Calculated properties

LDA predicts that Cl5Cs2Tl (I4mm) (uniaxially strained by +1.5% along [110]) has an electron effective mass m* of 0.47 m₀.